HSE run on Zn2Ag2CaSrSi4 (C222) (remark: without LO-TO splitting) finished: top optical phonon = 440 cm⁻¹
HSE run on Ag2RhTi (I4/mmm) (remark: without LO-TO splitting) finished: top optical phonon = 233 cm⁻¹
r²SCAN run on ZnCoRhTa (I-4m2), at 20 GPa (remark: without LO-TO splitting) finished: top optical phonon = 266 cm⁻¹
PET-OMAD-S (machine-learned potential) run on PtIrMoW (Pmmm) (remark: without LO-TO splitting) finished: top optical phonon = 190 cm⁻¹
HSE run on WMoB (Cmcm) (remark: without LO-TO splitting) finished: top optical phonon = 671 cm⁻¹
r²SCAN+rVV10 run on SnI2 (tin diiodide) (P3m1) (remark: without LO-TO splitting) finished: top optical phonon = 152 cm⁻¹
r²SCAN run on Zn3SSeTe (Cm), +1.12% shear strain between [001] and [010] (remark: without LO-TO splitting) finished: top optical phonon = 300 cm⁻¹
PET-MAD-S 1.6 (machine-learned potential) run on CsH2N (Cm), +1% biaxial strain in the (100) plane (remark: doubtful: it relaxed to a cell whose proportions differ from the given one's by over 8%; without LO-TO splitting) finished: top optical phonon = 3442 cm⁻¹
GGA-PBEsol run on B2AsSb (P-4m2) (remark: without LO-TO splitting) finished: top optical phonon = 674 cm⁻¹
GGA-PBEsol run on CuMoZr2 (Fm-3m) (remark: without LO-TO splitting) finished: top optical phonon = 198 cm⁻¹
r²SCAN run on Al2CuAgO4 (P-6m2), -1% biaxial strain in the (0001) plane (remark: without LO-TO splitting) finished: top optical phonon = 848 cm⁻¹
SevenNet-l3i5 (machine-learned potential) run on MgTa2O6 (magnesium tantalate) (C2/m) (remark: without LO-TO splitting) finished: top optical phonon = 829 cm⁻¹
GGA-PBEsol run on CuHf2B2 (Cmmm) (remark: without LO-TO splitting) finished: top optical phonon = 797 cm⁻¹
GGA-PBEsol run on PtNi3Se6 (R3) (remark: without LO-TO splitting) finished: top optical phonon = 249 cm⁻¹
r²SCAN run on BaCdSn2Se4 (C2/m) (remark: without LO-TO splitting) finished: top optical phonon = 183 cm⁻¹
r²SCAN run on Cs2AgTaSe4 (Fddd), +1% uniaxial strain along [010] (remark: without LO-TO splitting) finished: top optical phonon = 282 cm⁻¹
PET-MAD-S 1.6 (machine-learned potential) run on InCaN (P4/nmm), on the lattice of SrInN (remark: without LO-TO splitting) finished: top optical phonon = 627 cm⁻¹
PET-OMAD-S (machine-learned potential) run on Sn4SiGe3 (R3m) (remark: without LO-TO splitting) finished: top optical phonon = 321 cm⁻¹
GGA-PBEsol run on Y2ZnAl3 (P3m1) (remark: without LO-TO splitting) finished: top optical phonon = 369 cm⁻¹
PET-OMat-S (machine-learned potential) run on GaZn2Sc3 (P-3m1), +1.6% biaxial strain in the (0001) plane (remark: without LO-TO splitting) finished: top optical phonon = 230 cm⁻¹
MACE-MPA-0 (machine-learned potential) run on PtZnMoTa (Pmmm) (remark: without LO-TO splitting) finished: top optical phonon = 209 cm⁻¹
PET-OMAD-S (machine-learned potential) run on IrRhCdGa (F-43m) (remark: without LO-TO splitting) finished: top optical phonon = 214 cm⁻¹
GGA-PBEsol run on Zn3BeTeS3 (R3m) (remark: without LO-TO splitting) finished: top optical phonon = 506 cm⁻¹
GGA-PBEsol run on Cs2SeCl4Br2 (I4/mmm) (remark: without LO-TO splitting) finished: top optical phonon = 262 cm⁻¹